Simulation summary

RPBE predicts that a normal As–As bond in the vicinity of the In0.5Ga0.5As(001)/Al2O3 interface (In0.5Ga0.5As with As termination) (1.2 Å into the In0.5Ga0.5As from interface 1, the upper As-terminated (001) face of In0.5Ga0.5As against Al2O3, total charge 0, reaction: among the atoms of As-As + HCl, a step that breaks As-As and As-H and forms As-As and As-H) (remark: one path at one site in one model; not checked against measurements) has a ΔEIS vs. neutral site + HCl(g) of 0.11 eV and an energy change from the isolated neutral site and gaseous HCl to the final state of -0.62 eV.
HISS gives an O vacancy adjacent to the Si(001)/SiO2 interface in model 2 (1.4 Å into the Si from interface 1, total charge 0, reaction: Si-Si + HCl → Si-Cl + H-Si) (remark: one path at one site in one model; may include a change elsewhere in the stack; not checked against measurements) a ΔEIS vs. neutral site + HCl(g) of 0.08 eV, a relative energy of the transition state (zero: separated neutral site and HCl gas molecule) of 1.74 eV and an energy change from the isolated neutral site and gaseous HCl to the final state of 0.09 eV.